DFT-LDA predicts that NaAu in Fd-3m, No. 227 has a near-Fermi-level density of states (DOS, window half-width ≈ 0.2 eV) of 0.294 states/eV per atom and a mean carrier speed at the Fermi energy of 7.993 10⁵ m/s.
vdW-DF-C09 gives EuGe2-type CaSi2 in P-3m1, No. 164 a near-Fermi-level density of states (DOS, window half-width ≈ 0.2 eV) of 0.183 states/eV per atom, a mean carrier speed at the Fermi energy of 6.457 10⁵ m/s and an energy per atom referenced to the R-3m structure of 4.50 meV atom⁻¹.
WC gives LiIn2Ge in Fm-3m, No. 225 a near-Fermi-level density of states (DOS, window half-width ≈ 0.2 eV) of 0.534 states/eV per atom and a mean carrier speed at the Fermi energy of 6.353 10⁵ m/s.
GGA-PBEsol predicts that Hf2CN in R3m, No. 160 has a near-Fermi-level density of states (DOS, window half-width ≈ 0.2 eV) of 0.322 states/eV per atom, a mean carrier speed at the Fermi energy of 5.269 10⁵ m/s, a direction-averaged Drude plasma frequency of 4.265 eV, a basal-plane Drude plasma energy ħω_p of 4.191 eV, a c-axis Drude plasma frequency of 4.411 eV and a mean ρ0 × λ over crystal directions of 15.41 10⁻¹⁶ Ω m².